DFT results

formula, symmetry, system, functional, remark, result
Hf2Si2O5N2 in the amorphous state, -, "reaction Si-N + NH3 → Si-NH2 + H-N of one molecule with one Si-N bond, at one 1.69 Å bond picked as typical, with the attacked Si bonded to 2 O and 2 N, and the leaving N to 3 Si at angles of 120° and 151° to the bond, with the molecule beside it, before it reacts", r2SCAN+rVV10, a learned potential made the glass; other bonds change too, d(Si–N) between the attacked and leaving atoms 1.69 Å; distance between the attacked Si and the N of the molecule 4.74 Å; internuclear distance r from the transferred H to the N of the attacking molecule 1.02 Å; distance between the leaving N and the transferred H 5.03 Å
amorphous Si3N4 with 4.3 NH2 and 4.3 NH per nm², -, "tricarbonyl(trimethylenemethane)ruthenium adsorbed on a full inhibitor layer of methanesulfonic acid (bound by MeSO3H + NH2* → CH3SO3* + NH3; 3.4 per nm²), 1.16 nm² cell", transition-state theory on rev-vdW-DF2//r2SCAN+rVV10, not checked against measurements; one patch of a glass that a learned potential made; the slab has a lower form; with estimated vibrations, base-10 logarithm of the rate constant for desorption of the intact molecule in s⁻¹ at 150 °C 12.4
reaction Mo(CO)6(gas) + 2 SiH2I2(gas) ⟶ MoSi2(solid) + 6 CO(gas) + 4 HI(gas), -, -, r2SCAN+rVV10//rev-vdW-DF2, "this method missed its lab check, putting depositions too far uphill", reaction energy (electronic) 6.23 eV; reaction free energy at 200 °C with each gas at 1 bar 1.28 eV; reaction free energy at 300 °C with each gas at 1 bar 0.36 eV; reaction free energy at 400 °C with each gas at 1 bar -0.56 eV
the aqueous reaction SiF(NHSiH3)3 + NH2OH → SiF(ONH2)(NHSiH3)2 + SiH3(NH2), -, "undissociated molecules at 1 mol/L in pure water, no explicit solvent", DLPNO-CCSD(T)/CBS//B3LYP-D4 plus ωB97M-V/SMD solvation, checked against only a few measurements, Gibbs free energy of reaction at 25 °C -21.3 kJ mol⁻¹
aqueous-phase conversion of [Bi(H2O)8]³⁺ to [BiF(H2O)7]²⁺ by coordination of F⁻ and loss of H2O, -, -, ωB97M-V/SMD//B3LYP-D4 with 12 explicit outer waters plus a DLPNO-CCSD(T) correction found without them, the same calculation in ωB97M-V/SMD missed its lab check; the method's mean absolute error on like measurements is 2.3 log units, base-10 logarithm of the binding constant K at 25 °C 6.8
gas-phase dissociative electron attachment e⁻ + SnHMe3 → SnMe3⁻ + H, -, -, r2SCAN-D4//ωB97X-D3(BJ), not checked against measurements, thermochemical threshold at 0 K 1.60 eV
gaseous Te(iPr)⁻, -, "singlet, anion of: isopropyltellurium", ωB97X-D3(BJ), -, Te partial atomic charge (Hirshfeld) -0.66 e; Hirshfeld charge of the iPr ligand -0.34 e
gaseous YCl2(NH2), -, -, PBE0-D3(BJ), -, central-atom-to-ligand Y-Cl distance 2.461 Å; central-atom-to-ligand Y-N distance 2.097 Å; IAO partial charge of the central Y atom 1.33 e; QTAIM charge on the central Y 2.15 e
O vacancy in amorphous In–Ga–Zn–O with a cation ratio In:Ga:Zn of 1:2:1, -, "171-atom supercell, sample 2", r2SCAN, a learned potential made the glass; not checked against measurements; the RPA puts such levels lower in energy; corrected for the glass's own relaxation, "(+2/0) charge transition level below the conduction band minimum, between the most stable site of each charge state -0.45 eV"
substitutional C on the S sublattice next to an adjacent V_S in the same S sublayer of unsupported monolayer 2H-MoS2, -, -, r2SCAN+rVV10, such values missed their lab check, (+/0) level relative to the valence band maximum -0.21 eV; (+/0) level's depth below the conduction band minimum 1.98 eV; (+1/0) charge transition level relative to the vacuum level -6.37 eV; (0/-) level relative to the valence band maximum 1.11 eV; (0/-) level's depth below the conduction band minimum 0.66 eV; (0/-1) charge transition level relative to the vacuum level -5.05 eV
alpha-quartz SiO2, P3_221, "vacancy–vacancy complex (VO–VSi), charge +1, spin 1/2, about C1 symmetry, nucleus: Si with 4 O at 1.57 to 1.90 Å, 1.9 Å from the atom with the most spin", r2SCAN on HSE06 geometries, this charge is never the stable one, Voronoi spin population of the atom -0.005 electrons
InGaZnO4, P2/m, "N on O's site next to a vacancy of In, Ga and Zn ordered in rows, charge 0, spin 1, on the In site with 6 O at a mean 2.19 Å and the O site with 1 Ga and 3 In at a mean 2.15 Å, about C1 symmetry, nucleus: Ga with 5 O at 1.86 to 2.09 Å, 4.49 Å from the atom with the most spin", HSE06, the isotropic part lacks core polarization, isotropic hf interaction constant a of ⁶⁹Ga -2.13 MHz; ⁶⁹Ga anisotropic hyperfine parameter b (A∥ = a + 2b) 0.18 MHz